With hybrid DFT (HSE06), we obtain for a carbon atom occupying a boron lattice site (CB) in orthorhombic HoMoB4 (space group #55) (site 4h at 0.11 0.55 0.5) (remark: further charges may be stable; 4f levels left out) a transition level above valence band (+1/0) of 0.51 eV and a transition level below conduction band (+1/0) of 0.00 eV.
Calculations on a fluorine atom occupying a tellurium lattice site (FTe) in monoclinic BiGaTe (space group #8) (site 2a at 0.25 0 0.68, in the growth that favours it most) with r2SCAN+rVV10 with HSE06 band edges yield a formation energy with Fermi level at valence band top (charge +1) of 0.88 eV, a formation energy with Fermi level at valence band top (charge 0) of 1.74 eV and a formation energy with Fermi level at valence band top (charge -1) of 2.27 eV.
With DFT (r2SCAN), we obtain for a (104)-oriented surface of tetragonal Co3Pt5 (space group #123) (outermost layer Co3Pt5, subsurface Co3Pt5) a work function of 5.19 eV.
With DFT (r2SCAN), we obtain for the (110) surface of BeP2O6 (space group C2221) (ending in O over O, P, O and BePO) a filled surface states above valence top of 1.55 eV and a tensile surface stress averaged over directions of 0.0 N/m.
Calculations on orthorhombic YbCoC2 (space group #38) with DFT (r2SCAN) yield a magnetic moment of 0.23 μB per atom.
With r2SCAN+rVV10 with HSE06 band edges, we obtain for a fluorine self-interstitial (F_i) in monoclinic AsSF (space group #11) (in the growth that favours it most) a formation energy with Fermi level in mid gap of 0.78 eV.
Calculations on a (001)-oriented surface of orthorhombic La5CuTi2O7S5 (space group #62) (outermost layer S, subsurface a half layer of La, LaS and O, from the bulk band edges) with hybrid DFT (HSE06) yield an ionization energy of 5.40 eV.
With r2SCAN with HSE06 band edges, we obtain for a fluorine atom occupying an oxygen lattice site (FO) in tetragonal BaAg2O2 (space group #141) (in equilibrium with the phases into which the crystal would decompose) a formation energy with Fermi level in mid gap of 2.15 eV.
With DFT (r2SCAN), we obtain for a (11-20)-oriented surface of rhombohedral Ir3Se8 (space group #148) (outermost layer a half layer of IrSe2, subsurface Se) a tensile surface stress averaged over directions of 0.6 N/m.
With DFT (r2SCAN), we obtain for a (010)-oriented surface of triclinic Rb4B9S9 (space group #2) (outermost layer Rb3S, subsurface S) a calculated gap at face of 3.43 eV.
With r2SCAN with HSE06 band edges, we obtain for interstitial V in ZnV2O6 (space group Pbcn) (remark: further charges may be stable) an emission width at 300 K (hole capture at charge +4) of 0.54 eV.
Calculations on an oxygen self-interstitial (O_i) in rhombohedral In6MoO12 (space group #148) with hybrid DFT (HSE06) yield a transition level above valence band (0/-2) of 2.35 eV and a transition level below conduction band (0/-2) of 1.32 eV.
Calculations on an aluminum atom occupying a silicon lattice site (AlSi) in tetragonal Hg2GeSiAs4 (space group #82) (in the growth that favours it most) with r2SCAN+rVV10 with HSE06 band edges yield a formation energy with Fermi level at valence band top (charge +1) of 1.26 eV, a formation energy with Fermi level at valence band top (charge 0) of 0.49 eV and a formation energy with Fermi level at valence band top (charge -1) of 0.54 eV.
With r2SCAN+rVV10, we obtain for a (131)-oriented surface of monoclinic Sr6Se5S (space group #12) (outermost layer Sr6Se5S, subsurface Sr6Se5S) an outer atoms move out from slab middle (Sr) of -0.07 Å, an outer atoms move out from slab middle (Se) of 0.04 Å and an outer atoms move out from slab middle (S) of -0.07 Å.
Calculations on an oxygen self-interstitial (O_i) in monoclinic dysprosium iodate (space group #14) with r2SCAN with HSE06 band edges yield a unpaired electrons (charge +3) of 1, a unpaired electrons (charge +2) of 2, a unpaired electrons (charge +1) of 1, a unpaired electrons (charge 0) of 0.00, a unpaired electrons (charge -1) of 1 and a unpaired electrons (charge -2) of 0.00.
With DFT (r2SCAN), we obtain for a (10-12)-oriented surface of hP12-tungsten diboride (outermost layer W, subsurface B) a work function of 4.69 eV.
Calculations on a (10-10)-oriented surface of 6H-perovskite Ba3YRu2O9 (outermost layer a half layer of Ba2Y2, subsurface O, from the bulk band edges) with hybrid DFT (HSE06) yield an electron affinity of 1.15 eV.
With DFT (r2SCAN), we obtain for a (001)-oriented surface of orthorhombic Y3SiS2 (space group #71) (outermost layer YS, subsurface YSi) a surface energy of 1.05 J/m².
With r2SCAN+U, we obtain for a (110)-oriented surface of tetragonal Sr2FeSbO6 (space group #87) (outermost layer Sr2O2, subsurface O, from the bulk band edges) an ionization energy of 4.05 eV.
With r2SCAN+U, we obtain for a (101)-oriented surface of tetragonal Ba2FeGe2O7 (space group #113) (outermost layer O, subsurface Ba, 2 O, Ge and FeO) a surface energy of 0.75 J/m².
With DFT (r2SCAN), we obtain for a (100)-oriented surface of cubic Ag4(SO4)Te (space group #198) (outermost layer 2 O, subsurface Ag) a surface energy of 0.33 J/m².
With r2SCAN with HSE06 band edges, we obtain for a zirconium atom occupying an actinium lattice site (ZrAc) in trigonal TmAcWO6 (space group #149) (in the growth that favours it most) (remark: further charges may be stable) a formation energy with Fermi level at valence band top (charge +1) of -0.84 eV and a formation energy with Fermi level at valence band top (charge 0) of 2.83 eV.
With hybrid DFT (HSE06), we obtain for C on Si's site next to Hf on Si's site in beta-Si3N4 (space group P63/m) a transition level above valence band (+1/0) of 0.71 eV, a transition level below conduction band (+1/0) of 5.06 eV, a transition level above valence band (0/-1) of 3.51 eV, a transition level below conduction band (0/-1) of 2.27 eV, a transition level above valence band (-1/-2) of 3.90 eV and a transition level below conduction band (-1/-2) of 1.87 eV.
With DFT (r2SCAN), we obtain for a (110)-oriented surface of monoclinic CaGa4 (space group #12) (outermost layer Ga, subsurface Ga and Ga) a work function of 4.47 eV.
Calculations on P on Se's site next to a vacancy of Se in 2H-WSe2 (space group P63/mmc) with DFT (r2SCAN) yield a lowest energy found relative to the nearest pair (charge -1, 4.68 Å apart) of -0.07 eV and a lowest energy found relative to the nearest pair (charge -1, 4.93 Å apart) of 0.03 eV.
Calculations on C on O's site next to Ge on Ga's site in β-Ga2O3 (space group C2/m) with DFT (r2SCAN) (remark: the host may rearrange around C_O–Ge_Ga(+7); C_O–Ge_Ga(+7) may not be converged) yield a metastable transition level above valence band (+7/+6) of 0.15 eV.
With r2SCAN with HSE06 band edges, we obtain for a hydrogen interstitial (H_i) in monoclinic CuPt2S4 (space group #10) a transition level above valence band (+1/0) of 0.89 eV and a transition level below conduction band (+1/0) of 0.01 eV.
Calculations on a (111)-oriented surface of monoclinic Ti(AsO4)F (space group #15) (outermost layer O, subsurface F and AsO, from the bulk band edges) with hybrid DFT (HSE06) yield an ionization energy of 10.69 eV.
With r2SCAN+rVV10, we obtain for Ag2RuBr6 (space group R-3) a volume of 26.0 Å³ per atom.
With r2SCAN+rVV10 with HSE06 band edges, we obtain for a selenium atom occupying an iodine lattice site (SeI) in rhombohedral scandium iodide (space group #148) a zero phonon line (electron capture at charge 0) of 2.15 eV, a relaxation energy (electron capture at charge 0) of 0.53 eV, a mean phonon energy (electron capture at charge 0) of 27 meV, a lower bound on the Huang Rhys factor (electron capture at charge 0) of 19.7, a classical barrier to nonradiative capture (electron capture at charge 0) of 1.26 eV and an emission peak if radiative (electron capture at charge 0) of 1.62 eV.
Calculations on a defect pair of an oxygen self-interstitial and a carbon atom occupying an aluminum lattice site (O_i–C_Al) in corundum (alumina) with hybrid DFT (HSE06) (remark: the host may rearrange around C_Al–O_i(+3)) yield a transition level above valence band (+3/+2) of 0.51 eV and a transition level below conduction band (+3/+2) of 7.60 eV.
Calculations on a (10-10)-oriented surface of rhombohedral barium hexafluoroplatinate (space group #166) (outermost layer F, subsurface 2 F and BaPt) with DFT (r2SCAN) yield a filled surface states above valence top of 0.44 eV and a tensile surface stress averaged over directions of 0.6 N/m.